Computed values

interstitial O2 in amorphous In-Zn-O (In:Zn = 2:1) (at a site beside a void where it rests at charge 0 as a triplet O2 molecule, with O bonded to Zn at 2.33 Å, and O bonded to Zn at 2.35 Å) was studied in r2SCAN (remark: a learned potential made the glass; not checked against measurements, and a related check on crystals missed; one site in one model; includes a lasting rearrangement of the glass), where its effective U of the defect equals 0.21 eV. Within TASK, a vacant O site near the interface of SiO2 on both polar faces of GaN (Ga-face (0001) GaN/a-SiO2 interface 1, site 5.8 Å into the SiO2, bonded to 2 Si) (remark: one site in one model; includes a wider rearrangement of the stack; not converged with the cell's size; the same calculation in HSE06 missed its lab check) is found to have a Hubbard U of the defect level, U_eff, with q = +1 as the middle charge state of -1.41 eV.